cubic Mg3B2N4 (space group I213) by DFT-r2SCAN -> volume 12.6 Å³ per atom